r2SCAN+rVV10 gives the band of the skeletal bend at C bonded to Mo and O (mixed with the skeletal bend at Mo bonded to five C and O; the 3rd highest in wavenumber of 4 such; one mode per cell) at the reacting site after the step Mo(CO)6 → Mo(CO)5* + CO on α-cristobalite SiO2(101) with 4.9 single silanols per nm² (1.6 nm² cell) (remark: not checked against measurements; the product may have lower forms) an infrared intensity (per cell, field normal to the surface) of 0.5 km/mol.
PBEsol on HSE06 geometries gives Nb incorporated on the Hf sublattice neighboring an O self-interstitial in monoclinic HfO2 (q = 0, S = 1/2, approximately C1 symmetry) (remark: this charge is never the stable one) a net spin on all the Hf atoms of -0.02 electrons, a net spin on all the Nb atoms of 0.00 electrons and a net spin on all the O atoms of 1.02 electrons.